Simulation summary

α-cerium(III) sulfide in Pnma, #62, at T = 600 K / DFT (r2SCAN) / wavenumber below which modes carry 50% of the heat in a polycrystal with 100 nm grains: 57 1/cm / wavenumber below which modes carry 90% of the heat in a polycrystal with 100 nm grains: 132 1/cm
Ca6ZrO8 in Fm-3m, #225, at T = 600 K / DFT (r2SCAN) / wavenumber below which modes carry 50% of the heat in a polycrystal with 100 nm grains: 95 1/cm / wavenumber below which modes carry 90% of the heat in a polycrystal with 100 nm grains: 253 1/cm